According to rev-vdW-DF2, P diffusion into the Al/Ir-terminated IrAl(110) surface (2.0 P/nm², surface → subsurface (2.15–4.3 Å), most stable sites) (remark: not checked against measurements; a whole plane shifted sideways, so it may depend on the slab's size; a lower route may have been missed; rough, as the saddle is mainly a motion of other atoms; the saddle leads to a state with a displaced host atom) has a zero-point vibrational energy (ZPVE) correction to the barrier height of 0 eV.
At the rev-vdW-DF2 level, outward diffusion of C at the Si/Ti-terminated C54-TiSi2(131) surface (axes a < b < c, 1.4 C atoms/nm², from its most stable site up to 2.15 Å deep to that on the surface) (remark: not checked against measurements; a host atom moved far off its site; a lower minimum on the inner side makes the barrier from there higher; the highest saddle may be that of a move along the surface; rough, as the saddle is mainly a motion of other atoms; the saddle leads to a state with a displaced host atom) shows a zero-point vibrational energy (ZPVE) correction to the barrier height of -0.01 eV and a pre-exponential factor k<sub>0</sub> of the rate coefficient at 300 °C of 5.2e+12 s⁻¹.